The etch step (*O)2SiF2 + HF(g) + HF(g) → (*O)SiF3 + *OH + HF(g) (HF breaking the Si-O back bond, with a second HF as the proton's relay; once the site has reacted with 1 HF) on SiO₂(101) (α-cristobalite, 4.9 F/nm²) (1.63 nm² surface cell) was studied in r²SCAN+rVV10 (remark: charges from the smooth valence density), where its QTAIM charge of the reacting Si atom in the transition state equals 3.29 e and its QTAIM charge of the reacting O atom in the transition state equals -1.55 e.